Computed values

According to r2SCAN+rVV10, a free-standing (001) film of 10 cation layers cut from rutile (P42/mnm) TiO2 (at -2% biaxial strain, bare) (remark: not checked against measurements) has a mean cation Bader charge in cation layer 1 (counted from the face with the higher vacuum level) of 2.22 e, a mean cation Bader charge in cation layer 2 (counted from the face with the higher vacuum level) of 2.32 e, a mean cation Bader charge in cation layer 3 (counted from the face with the higher vacuum level) of 2.33 e, a mean cation Bader charge in cation layer 4 (counted from the face with the higher vacuum level) of 2.35 e, a mean cation Bader charge in cation layer 5 (counted from the face with the higher vacuum level) of 2.35 e and a mean cation Bader charge in cation layer 6 (counted from the face with the higher vacuum level) of 2.35 e.

According to r2SCAN+rVV10, a free-standing (112) film of 10 cation layers cut from tetragonal (P42/nmc) Hf0.5Zr0.5O2 (indexed on a 3.6 × 3.6 × 5.2 Å cell, Hf and Zr in alternate planes, bare) (remark: not checked against measurements; it may have no barrier to the lower form; only metastable) has a mean cation Bader charge in cation layer 1 (counted from the surface, mean of both faces) of 2.60 e, a mean cation Bader charge in cation layer 2 (counted from the surface, mean of both faces) of 2.64 e, a mean cation Bader charge in cation layer 3 (counted from the surface, mean of both faces) of 2.68 e, a mean cation Bader charge in cation layer 4 (counted from the surface, mean of both faces) of 2.68 e and a mean cation Bader charge in cation layer 5 (counted from the surface, mean of both faces) of 2.68 e.